Computed values

We ran PBEsol on HSE06 geometries on a fluorine interstitial in bixbyite indium(III) oxide (Ia$\bar{3}$) (charge 0, spin 1/2, about C1 symmetry, nucleus: In with 5 O at 2.11 to 2.21 Å and 1 F at 2.12 Å, 3.16 Å from the atom with the most spin) (remark: the isotropic part lacks core polarization) and found that its isotropic part of the ¹¹⁵In hyperfine interaction is -7.22 MHz and its anisotropic ¹¹⁵In hyperfine interaction constant b (A∥ = a + 2b) is -0.29 MHz.